Relaxed structures from a DFT study of Mn on Ag's site at the 1/2⟨110⟩ edge dislocation in Ag (Fm-3m)

They can include metastable forms and reference structures, such as a clean host or a free molecule. Learned potentials proposed many of the starting structures, and made any amorphous part.

The defect in the dipole's cell (Ag743Mn, net moment 4.1 μB), relaxed in PBEsol with the first 504 atoms held:
744
Lattice="44.7243 0 0 0.0742 28.0606 2.4825 0 0 9.93" pbc="T T T"
Ag 2.851 1.278 0.74
Ag 17.828 1.309 0.727
Ag 5.831 1.37 0.713
Ag 8.823 1.406 0.7
Ag 11.834 1.407 0.698
Ag 14.84 1.382 0.706
Ag 21.371 8.113 0.733
Ag 26.768 0.944 0.816
Ag 29.738 0.881 0.825
Ag 23.794 1.052 0.793
Ag 20.813 1.187 0.76
Ag 2.205 8.219 0.763
Ag 18.615 8.267 0.823
Ag 4.942 8.344 0.886
Ag 15.89 8.344 0.969
Ag 7.666 8.354 1.034
Ag 10.408 8.318 1.119
Ag 13.159 8.323 1.093
Ag 7.291 3.689 1.427
Ag 10.323 3.689 1.405
Ag 13.361 3.683 1.412
Ag 16.388 3.652 1.448
Ag 22.384 3.413 1.539
Ag 1.283 3.509 1.516
Ag 19.396 3.549 1.497
Ag 4.277 3.631 1.471
Ag 28.517 10.221 1.529
Ag 31.339 10.193 1.513
Ag 28.304 3.215 1.581
Ag 31.247 3.175 1.585
Ag 34.188 3.17 1.587
Ag 37.128 3.201 1.586
Ag 25.353 3.294 1.567
Ag 40.073 3.27 1.574
Ag 43.03 3.377 1.551
Ag 25.702 10.288 1.553
Ag 22.903 10.407 1.585
Ag 20.121 10.562 1.635
Ag 25.831 17.373 1.585
Ag 3.462 10.659 1.667
Ag 6.243 10.733 1.748
Ag 17.342 10.686 1.708
Ag 23.053 17.515 1.652
Ag 20.268 17.665 1.696
Ag 14.646 17.824 1.748
Ag 17.464 17.769 1.726
Ag 9.02 10.729 1.817
Ag 11.79 10.718 1.832
Ag 14.562 10.723 1.789
Ag 8.997 17.844 1.758
Ag 11.822 17.844 1.761
Ag 8.808 5.973 2.09
Ag 11.844 5.965 2.076
Ag 14.892 5.957 2.115
Ag 17.975 5.896 2.209
Ag 5.738 5.956 2.161
Ag 41.464 5.625 2.344
Ag 23.972 5.651 2.331
Ag 44.409 5.737 2.311
Ag 21.005 5.773 2.288
Ag 2.676 5.865 2.253
Ag 27.299 19.698 2.344
Ag 29.819 5.511 2.363
Ag 32.726 5.492 2.366
Ag 35.631 5.503 2.367
Ag 38.542 5.545 2.361
Ag 26.904 5.562 2.354
Ag 27.154 12.611 2.386
Ag 29.958 12.569 2.353
Ag 24.356 12.707 2.422
Ag 7.437 27.154 2.445
Ag 10.408 27.176 2.444
Ag 13.383 27.163 2.445
Ag 21.567 12.853 2.458
Ag 18.78 12.996 2.5
Ag 4.818 13.067 2.527
Ag 24.57 19.807 2.48
Ag 25.29 26.754 2.535
Ag 22.306 26.885 2.501
Ag 19.326 27.015 2.471
Ag 4.472 27.089 2.455
Ag 16.354 27.112 2.452
Ag 7.614 13.105 2.576
Ag 10.404 13.104 2.605
Ag 13.193 13.098 2.594
Ag 15.985 13.076 2.55
Ag 21.801 19.961 2.551
Ag 18.983 20.08 2.573
Ag 7.549 20.188 2.581
Ag 10.413 20.203 2.584
Ag 13.275 20.193 2.583
Ag 16.134 20.155 2.579
Ag 28.276 26.666 2.561
Ag 1.36 1.215 3.238
Ag 4.34 1.331 3.207
Ag 19.32 1.252 3.226
Ag 7.325 1.394 3.187
Ag 10.328 1.41 3.181
Ag 13.339 1.399 3.183
Ag 16.335 1.353 3.197
Ag 31.307 7.837 3.17
Ag 34.17 7.833 3.171
Ag 25.595 7.933 3.179
Ag 28.447 7.867 3.174
Ag 37.033 7.854 3.174
Ag 39.893 7.911 3.177
Ag 22.768 8.042 3.195
Ag 42.737 8.008 3.181
Ag 0.821 8.142 3.21
Ag 28.582 14.949 3.192
Ag 25.787 15.014 3.243
Ag 28.253 0.907 3.305
Ag 31.225 0.865 3.309
Ag 25.282 0.993 3.289
Ag 22.304 1.118 3.26
Ag 19.987 8.192 3.252
Ag 3.578 8.291 3.299
Ag 22.998 15.146 3.287
Ag 20.211 15.298 3.324
Ag 17.251 8.322 3.375
Ag 6.304 8.363 3.445
Ag 17.415 15.407 3.36
Ag 6.198 15.457 3.383
Ag 9.004 15.478 3.409
Ag 11.808 15.476 3.415
Ag 14.612 15.46 3.395
Ag 20.63 22.358 3.43
Ag 6.052 22.502 3.391
Ag 8.961 22.537 3.387
Ag 11.866 22.54 3.388
Ag 14.774 22.515 3.392
Ag 17.692 22.455 3.404
Ag 14.527 8.338 3.522
Ag 23.609 22.231 3.481
Ag 9.034 8.334 3.572
Ag 11.785 8.315 3.603
Ag 26.657 22.117 3.568
Ag 5.781 3.67 3.93
Ag 8.806 3.692 3.894
Ag 11.843 3.686 3.887
Ag 14.876 3.675 3.91
Ag 23.871 3.349 4.037
Ag 41.549 3.32 4.047
Ag 44.516 3.442 4.017
Ag 20.892 3.481 4.002
Ag 2.778 3.575 3.977
Ag 17.894 3.609 3.955
Ag 27.108 10.249 4.022
Ag 29.928 10.204 4.002
Ag 32.752 10.188 3.993
Ag 24.3 10.341 4.05
Ag 27.222 17.332 4.026
Ag 26.83 3.249 4.058
Ag 29.776 3.19 4.066
Ag 32.718 3.168 4.068
Ag 35.658 3.181 4.069
Ag 38.599 3.23 4.064
Ag 21.511 10.482 4.09
Ag 2.073 10.59 4.115
Ag 24.442 17.438 4.104
Ag 18.733 10.634 4.151
Ag 4.852 10.708 4.189
Ag 15.952 10.715 4.233
Ag 21.663 17.594 4.159
Ag 18.868 17.723 4.195
Ag 7.584 17.835 4.234
Ag 10.41 17.846 4.244
Ag 13.234 17.837 4.239
Ag 16.056 17.802 4.22
Ag 22.225 24.591 4.223
Ag 19.252 24.716 4.192
Ag 7.472 24.844 4.168
Ag 16.298 24.805 4.175
Ag 10.412 24.866 4.168
Ag 13.353 24.854 4.169
Ag 7.633 10.738 4.27
Ag 10.406 10.721 4.314
Ag 13.175 10.72 4.3
Ag 28.23 24.369 4.316
Ag 25.218 24.456 4.268
Ag 16.433 5.937 4.64
Ag 7.278 5.972 4.6
Ag 10.327 5.968 4.559
Ag 13.363 5.963 4.571
Ag 19.499 5.839 4.736
Ag 4.199 5.92 4.693
Ag 28.363 5.532 4.842
Ag 31.273 5.498 4.847
Ag 34.178 5.494 4.849
Ag 37.086 5.52 4.848
Ag 25.441 5.602 4.827
Ag 40.001 5.581 4.837
Ag 22.495 5.708 4.795
Ag 42.932 5.678 4.812
Ag 1.173 5.801 4.769
Ag 28.556 12.584 4.85
Ag 25.754 12.651 4.886
Ag 22.96 12.776 4.922
Ag 25.937 19.738 4.901
Ag 5.954 27.127 4.931
Ag 14.869 27.143 4.93
Ag 17.839 27.069 4.942
Ag 8.922 27.17 4.926
Ag 11.896 27.174 4.927
Ag 20.174 12.93 4.96
Ag 17.383 13.045 5.007
Ag 6.216 13.094 5.035
Ag 23.192 19.886 5.006
Ag 20.397 20.026 5.048
Ag 26.782 26.703 5.033
Ag 23.798 26.817 5.001
Ag 20.815 26.952 4.968
Ag 9.01 13.107 5.078
Ag 11.798 13.101 5.087
Ag 14.588 13.092 5.058
Ag 17.561 20.123 5.059
Ag 8.981 20.199 5.065
Ag 11.844 20.201 5.067
Ag 14.705 20.178 5.064
Ag 29.774 26.643 5.051
Ag 20.813 1.187 5.725
Ag 2.851 1.278 5.705
Ag 17.828 1.309 5.692
Ag 5.831 1.37 5.678
Ag 8.823 1.406 5.665
Ag 11.834 1.407 5.663
Ag 14.84 1.382 5.671
Ag 29.877 7.848 5.654
Ag 32.739 7.832 5.652
Ag 35.602 7.84 5.655
Ag 27.019 7.895 5.659
Ag 38.464 7.878 5.658
Ag 24.177 7.982 5.667
Ag 41.318 7.954 5.66
Ag 21.371 8.113 5.698
Ag 44.147 8.07 5.673
Ag 2.206 8.219 5.728
Ag 27.184 14.973 5.7
Ag 24.391 15.073 5.749
Ag 26.768 0.944 5.781
Ag 29.738 0.881 5.79
Ag 23.794 1.052 5.758
Ag 18.615 8.267 5.788
Ag 21.605 15.224 5.789
Ag 18.814 15.36 5.824
Ag 4.942 8.344 5.851
Ag 15.89 8.344 5.934
Ag 16.013 15.44 5.86
Ag 7.601 15.472 5.88
Ag 10.407 15.479 5.898
Ag 13.21 15.471 5.89
Ag 22.113 22.297 5.934
Ag 19.157 22.411 5.897
Ag 7.507 22.523 5.871
Ag 10.414 22.542 5.87
Ag 13.32 22.531 5.872
Ag 16.231 22.489 5.879
Ag 7.666 8.354 5.999
Ag 25.123 22.168 6.002
Ag 10.408 8.318 6.084
Ag 13.159 8.323 6.058
Ag 28.201 22.086 6.099
Ag 4.277 3.631 6.436
Ag 7.291 3.689 6.392
Ag 10.324 3.689 6.37
Ag 13.361 3.683 6.378
Ag 16.388 3.652 6.413
Ag 28.304 3.215 6.546
Ag 25.353 3.294 6.532
Ag 40.073 3.27 6.54
Ag 22.384 3.413 6.504
Ag 43.03 3.377 6.516
Ag 1.283 3.509 6.481
Ag 19.396 3.549 6.462
Ag 28.517 10.221 6.494
Ag 31.34 10.193 6.478
Ag 25.702 10.289 6.518
Ag 25.831 17.373 6.55
Ag 31.247 3.175 6.55
Ag 34.188 3.17 6.552
Ag 37.128 3.201 6.55
Ag 22.903 10.407 6.55
Ag 20.121 10.562 6.6
Ag 3.462 10.659 6.632
Ag 23.053 17.515 6.617
Ag 8.942 24.859 6.65
Ag 6.243 10.733 6.713
Ag 17.343 10.687 6.673
Ag 20.268 17.665 6.661
Ag 8.997 17.844 6.723
Ag 11.822 17.844 6.725
Ag 14.646 17.824 6.713
Ag 17.464 17.769 6.691
Ag 23.719 24.522 6.727
Ag 20.736 24.657 6.689
Ag 6.001 24.819 6.653
Ag 14.825 24.834 6.654
Ag 17.773 24.765 6.664
Ag 11.883 24.864 6.651
Ag 9.02 10.73 6.781
Ag 11.79 10.718 6.797
Ag 14.563 10.723 6.754
Ag 26.722 24.403 6.775
Ag 11.843 5.965 7.041
Ag 5.738 5.956 7.126
Ag 8.807 5.973 7.055
Ag 14.893 5.957 7.08
Ag 2.676 5.865 7.218
Ag 17.974 5.896 7.174
Ag 29.819 5.511 7.328
Ag 32.726 5.492 7.331
Ag 35.631 5.503 7.332
Ag 38.542 5.546 7.326
Ag 26.904 5.562 7.319
Ag 41.464 5.625 7.309
Ag 23.972 5.651 7.296
Ag 44.409 5.737 7.276
Ag 21.005 5.773 7.252
Ag 29.958 12.569 7.318
Ag 27.299 19.698 7.309
Ag 27.154 12.611 7.351
Ag 24.356 12.707 7.386
Ag 21.567 12.853 7.423
Ag 24.57 19.807 7.445
Ag 19.326 27.015 7.436
Ag 4.472 27.089 7.42
Ag 16.354 27.112 7.416
Ag 7.437 27.154 7.41
Ag 10.408 27.176 7.409
Ag 13.383 27.163 7.411
Ag 18.78 12.996 7.465
Ag 4.818 13.067 7.492
Ag 7.614 13.105 7.541
Ag 15.985 13.076 7.515
Ag 21.801 19.961 7.516
Ag 18.983 20.08 7.538
Ag 7.549 20.188 7.546
Ag 10.413 20.203 7.549
Ag 13.275 20.193 7.548
Ag 16.134 20.155 7.544
Ag 28.276 26.666 7.526
Ag 25.29 26.754 7.5
Ag 22.306 26.885 7.466
Ag 10.404 13.104 7.57
Ag 13.192 13.098 7.559
Ag 10.327 1.41 8.146
Ag 13.339 1.398 8.148
Ag 31.307 7.837 8.135
Ag 34.17 7.833 8.136
Ag 25.595 7.933 8.144
Ag 28.447 7.867 8.139
Ag 37.033 7.854 8.139
Ag 39.893 7.911 8.141
Ag 42.737 8.008 8.146
Ag 22.304 1.118 8.225
Ag 1.36 1.215 8.203
Ag 4.34 1.331 8.172
Ag 19.32 1.252 8.191
Ag 7.325 1.394 8.152
Ag 16.335 1.353 8.162
Ag 22.768 8.043 8.16
Ag 0.821 8.142 8.175
Ag 19.987 8.192 8.217
Ag 28.582 14.949 8.157
Ag 25.787 15.014 8.208
Ag 28.253 0.907 8.27
Ag 31.225 0.865 8.274
Ag 25.282 0.993 8.254
Ag 3.578 8.291 8.264
Ag 17.251 8.322 8.34
Ag 22.998 15.146 8.252
Ag 20.211 15.298 8.289
Ag 17.414 15.407 8.325
Ag 6.198 15.457 8.348
Ag 6.304 8.363 8.41
Ag 9.004 15.478 8.374
Ag 11.808 15.476 8.38
Ag 14.612 15.46 8.36
Ag 23.609 22.231 8.445
Ag 20.63 22.358 8.395
Ag 6.052 22.502 8.356
Ag 8.961 22.537 8.352
Ag 11.866 22.54 8.353
Ag 14.774 22.515 8.357
Ag 17.692 22.455 8.369
Ag 9.034 8.333 8.537
Ag 14.527 8.338 8.487
Ag 26.657 22.117 8.533
Ag 11.785 8.315 8.568
Ag 2.778 3.575 8.942
Ag 17.894 3.609 8.92
Ag 5.782 3.67 8.895
Ag 8.805 3.692 8.86
Ag 11.843 3.686 8.852
Ag 14.877 3.675 8.874
Ag 26.83 3.249 9.023
Ag 29.776 3.19 9.031
Ag 32.718 3.168 9.033
Ag 35.658 3.181 9.034
Ag 38.599 3.23 9.029
Ag 23.871 3.349 9.002
Ag 41.55 3.319 9.012
Ag 44.516 3.442 8.982
Ag 20.893 3.481 8.967
Ag 27.108 10.249 8.987
Ag 29.928 10.204 8.967
Ag 32.752 10.188 8.958
Ag 24.3 10.341 9.015
Ag 27.222 17.332 8.99
Ag 21.51 10.483 9.055
Ag 2.073 10.59 9.08
Ag 18.732 10.634 9.116
Ag 24.442 17.438 9.068
Ag 21.663 17.594 9.123
Ag 7.472 24.844 9.133
Ag 16.298 24.805 9.14
Ag 10.413 24.866 9.133
Ag 13.353 24.854 9.134
Ag 4.852 10.708 9.154
Ag 7.633 10.737 9.235
Ag 15.952 10.715 9.198
Ag 18.868 17.723 9.159
Ag 7.584 17.835 9.198
Ag 10.41 17.847 9.208
Ag 13.234 17.837 9.203
Ag 16.056 17.802 9.184
Ag 25.218 24.456 9.233
Ag 22.225 24.591 9.188
Ag 19.252 24.716 9.157
Ag 10.405 10.721 9.279
Ag 13.175 10.721 9.265
Ag 28.231 24.369 9.281
Ag 10.328 5.968 9.524
Ag 13.363 5.963 9.535
Ag 16.434 5.937 9.606
Ag 7.278 5.973 9.566
Ag 1.173 5.801 9.734
Ag 19.5 5.839 9.701
Ag 4.199 5.92 9.658
Ag 28.363 5.532 9.807
Ag 31.273 5.498 9.812
Ag 34.178 5.494 9.814
Ag 37.086 5.52 9.813
Ag 25.441 5.602 9.792
Ag 40.001 5.581 9.802
Ag 22.495 5.708 9.76
Ag 42.932 5.678 9.777
Ag 28.556 12.584 9.816
Ag 25.754 12.651 9.851
Ag 22.961 12.776 9.887
Ag 20.174 12.93 9.925
Ag 25.937 19.739 9.865
Ag 20.815 26.952 9.932
Ag 5.954 27.127 9.895
Ag 14.869 27.143 9.894
Ag 17.839 27.069 9.906
Ag 8.921 27.17 9.89
Ag 11.896 27.174 9.892
Ag 17.383 13.045 9.972
Ag 6.216 13.094 10
Ag 9.01 13.106 10.043
Ag 14.588 13.092 10.023
Ag 23.192 19.886 9.97
Ag 20.397 20.026 10.012
Ag 17.561 20.123 10.023
Ag 8.981 20.199 10.029
Ag 11.844 20.201 10.031
Ag 14.705 20.178 10.028
Ag 29.774 26.643 10.015
Ag 26.782 26.703 9.997
Ag 23.798 26.817 9.965
Ag 11.798 13.101 10.052
Ag 29.877 7.848 10.619
Ag 32.739 7.832 10.617
Ag 35.602 7.84 10.62
Ag 27.019 7.895 10.624
Ag 38.464 7.878 10.623
Ag 24.177 7.982 10.632
Ag 41.318 7.954 10.625
Ag 44.147 8.07 10.638
Ag 27.184 14.973 10.664
Ag 24.391 15.073 10.713
Ag 21.605 15.224 10.753
Ag 16.014 15.439 10.824
Ag 18.814 15.36 10.788
Ag 7.601 15.472 10.844
Ag 7.507 22.523 10.835
Ag 10.414 22.542 10.834
Ag 13.32 22.531 10.836
Ag 16.231 22.489 10.843
Ag 10.406 15.479 10.862
Ag 13.21 15.471 10.854
Ag 22.113 22.297 10.898
Ag 19.158 22.411 10.861
Ag 25.123 22.168 10.966
Ag 28.2 22.085 11.064
Ag 6.002 24.819 11.617
Ag 14.825 24.834 11.618
Ag 17.773 24.765 11.628
Ag 8.943 24.859 11.614
Ag 11.883 24.864 11.615
Ag 26.722 24.403 11.739
Ag 23.719 24.522 11.691
Ag 20.736 24.657 11.653
Ag 32.714 0.858 0.827
Ag 35.688 0.87 0.828
Ag 38.652 0.923 0.821
Ag 41.618 1.019 0.801
Ag 44.594 1.148 0.772
Ag 34.165 10.188 1.511
Ag 36.991 10.208 1.523
Ag 39.812 10.264 1.542
Ag 42.619 10.368 1.565
Ag 0.684 10.512 1.604
Ag 39.712 17.361 1.57
Ag 42.492 17.477 1.652
Ag 0.549 17.631 1.698
Ag 3.352 17.748 1.724
Ag 6.171 17.817 1.743
Ag 32.778 19.72 2.147
Ag 30.028 19.702 2.204
Ag 35.528 19.695 2.196
Ag 32.762 12.556 2.338
Ag 35.566 12.559 2.348
Ag 38.259 19.681 2.317
Ag 38.372 12.592 2.377
Ag 41.173 12.676 2.408
Ag 43.964 12.808 2.443
Ag 2.026 12.96 2.482
Ag 40.969 19.767 2.472
Ag 40.27 26.722 2.541
Ag 43.247 26.847 2.508
Ag 1.501 26.98 2.478
Ag 43.739 19.925 2.553
Ag 1.834 20.052 2.577
Ag 4.686 20.14 2.578
Ag 31.278 26.631 2.572
Ag 34.292 26.624 2.572
Ag 37.29 26.645 2.565
Ag 31.374 14.935 3.153
Ag 34.163 14.93 3.151
Ag 36.955 14.934 3.185
Ag 39.75 14.987 3.235
Ag 34.201 0.86 3.31
Ag 37.17 0.89 3.309
Ag 40.135 0.965 3.296
Ag 43.105 1.083 3.27
Ag 42.539 15.106 3.281
Ag 0.6 15.261 3.319
Ag 3.394 15.386 3.351
Ag 0.193 22.323 3.433
Ag 3.132 22.43 3.404
Ag 41.934 22.191 3.481
Ag 38.889 22.089 3.576
Ag 29.738 22.072 3.653
Ag 32.78 22.068 3.678
Ag 35.821 22.061 3.654
Ag 32.773 17.316 3.919
Ag 35.544 17.301 3.947
Ag 35.578 10.194 3.999
Ag 38.403 10.229 4.014
Ag 41.218 10.31 4.034
Ag 30.001 17.311 3.95
Ag 38.323 17.313 4.016
Ag 44.016 10.435 4.065
Ag 41.101 17.404 4.1
Ag 43.878 17.558 4.162
Ag 1.947 17.696 4.195
Ag 4.76 17.789 4.217
Ag 43.323 24.552 4.226
Ag 1.573 24.683 4.196
Ag 4.528 24.783 4.175
Ag 31.263 24.349 4.346
Ag 34.301 24.343 4.346
Ag 37.33 24.349 4.321
Ag 40.337 24.423 4.274
Ag 31.4 19.716 4.644
Ag 34.155 19.711 4.641
Ag 36.889 19.674 4.742
Ag 31.36 12.561 4.825
Ag 34.164 12.556 4.822
Ag 36.969 12.568 4.844
Ag 28.662 19.69 4.751
Ag 39.774 12.623 4.876
Ag 42.57 12.735 4.908
Ag 0.632 12.887 4.944
Ag 39.61 19.709 4.899
Ag 2.988 27.039 4.947
Ag 3.421 13.022 4.986
Ag 42.35 19.85 5.014
Ag 38.781 26.68 5.037
Ag 41.759 26.784 5.008
Ag 44.736 26.914 4.974
Ag 0.419 19.994 5.054
Ag 3.258 20.101 5.06
Ag 6.117 20.168 5.062
Ag 32.785 26.625 5.055
Ag 35.793 26.631 5.053
Ag 32.769 14.932 5.629
Ag 35.558 14.928 5.647
Ag 44.594 1.149 5.737
Ag 29.979 14.939 5.652
Ag 38.353 14.951 5.692
Ag 41.146 15.04 5.741
Ag 32.713 0.858 5.792
Ag 35.688 0.869 5.793
Ag 38.652 0.922 5.787
Ag 41.617 1.019 5.766
Ag 43.931 15.185 5.784
Ag 1.996 15.33 5.818
Ag 4.795 15.429 5.85
Ag 43.435 22.261 5.936
Ag 1.666 22.381 5.9
Ag 4.594 22.47 5.878
Ag 40.431 22.133 6.005
Ag 37.356 22.06 6.108
Ag 31.263 22.07 6.155
Ag 34.295 22.063 6.155
Ag 31.388 17.316 6.41
Ag 34.158 17.31 6.408
Ag 34.165 10.188 6.476
Ag 36.992 10.207 6.489
Ag 39.812 10.263 6.507
Ag 42.619 10.368 6.531
Ag 28.613 17.313 6.467
Ag 36.933 17.296 6.46
Ag 39.713 17.343 6.543
Ag 0.684 10.513 6.569
Ag 42.487 17.483 6.619
Ag 0.547 17.632 6.664
Ag 3.351 17.749 6.69
Ag 6.171 17.817 6.708
Ag 41.834 24.488 6.733
Ag 0.09 24.621 6.693
Ag 3.053 24.738 6.667
Ag 32.783 24.346 6.833
Ag 35.819 24.34 6.818
Ag 29.745 24.354 6.817
Ag 38.837 24.373 6.779
Ag 32.778 19.72 7.111
Ag 30.028 19.702 7.17
Ag 35.527 19.692 7.168
Ag 32.762 12.557 7.303
Ag 35.566 12.558 7.313
Ag 38.372 12.592 7.342
Ag 38.253 19.665 7.315
Ag 41.173 12.676 7.375
Ag 43.964 12.809 7.408
Ag 2.025 12.961 7.447
Ag 1.502 26.98 7.443
Ag 40.961 19.779 7.471
Ag 43.736 19.928 7.527
Ag 1.833 20.052 7.541
Ag 4.685 20.14 7.544
Ag 31.278 26.63 7.537
Ag 34.291 26.624 7.538
Ag 37.29 26.645 7.529
Ag 40.268 26.721 7.507
Ag 43.249 26.849 7.474
Ag 31.375 14.935 8.118
Ag 34.164 14.931 8.116
Ag 43.104 1.08 8.234
Ag 36.955 14.935 8.15
Ag 39.75 14.992 8.202
Ag 42.538 15.112 8.246
Ag 34.202 0.859 8.274
Ag 37.171 0.889 8.274
Ag 40.134 0.964 8.261
Ag 0.6 15.261 8.284
Ag 3.394 15.387 8.316
Ag 0.193 22.325 8.398
Ag 3.134 22.43 8.369
Ag 38.91 22.055 8.545
Ag 41.94 22.2 8.45
Ag 29.739 22.072 8.618
Ag 32.78 22.068 8.645
Ag 35.815 22.058 8.619
Ag 30.003 17.312 8.915
Ag 32.776 17.318 8.885
Ag 35.549 17.306 8.91
Ag 35.579 10.195 8.964
Ag 38.403 10.23 8.979
Ag 41.218 10.311 9
Ag 44.016 10.437 9.03
Ag 38.329 17.326 8.99
Ag 41.094 17.427 9.07
Ag 43.875 17.561 9.126
Ag 4.529 24.783 9.141
Ag 1.945 17.697 9.161
Ag 4.759 17.789 9.181
Ag 40.331 24.415 9.24
Ag 43.327 24.555 9.194
Ag 1.574 24.684 9.161
Ag 31.263 24.349 9.311
Ag 34.302 24.343 9.312
Ag 37.337 24.342 9.278
Ag 31.4 19.716 9.609
Ag 34.157 19.712 9.608
Ag 28.662 19.689 9.716
Ag 36.916 19.681 9.713
Ag 31.36 12.561 9.79
Ag 34.164 12.556 9.787
Ag 36.97 12.571 9.809
Ag 39.773 12.627 9.841
Ag 42.569 12.739 9.873
Ag 0.633 12.886 9.909
Mn 39.604 19.698 9.868
Ag 44.738 26.915 9.94
Ag 2.988 27.039 9.912
Ag 3.421 13.022 9.95
Ag 42.319 19.855 9.977
Ag 0.417 19.993 10.018
Ag 3.258 20.101 10.025
Ag 6.118 20.168 10.026
Ag 32.785 26.625 10.02
Ag 35.796 26.628 10.017
Ag 38.78 26.676 10.002
Ag 41.756 26.778 9.972
Ag 29.979 14.939 10.616
Ag 32.768 14.932 10.595
Ag 35.558 14.93 10.611
Ag 38.353 14.956 10.658
Ag 41.145 15.046 10.706
Ag 43.932 15.183 10.747
Ag 1.997 15.329 10.783
Ag 4.795 15.429 10.814
Ag 4.593 22.47 10.843
Ag 43.435 22.258 10.903
Ag 1.665 22.38 10.863
Ag 40.415 22.1 10.961
Ag 31.261 22.07 11.12
Ag 34.296 22.065 11.121
Ag 37.364 22.067 11.06
Ag 28.613 17.313 11.432
Ag 31.387 17.315 11.375
Ag 34.158 17.311 11.373
Ag 36.931 17.299 11.428
Ag 3.053 24.737 11.632
Ag 38.841 24.373 11.744
Ag 41.829 24.48 11.695
Ag 0.089 24.62 11.658
Ag 32.781 24.347 11.797
Ag 35.822 24.339 11.782
Ag 29.745 24.354 11.782
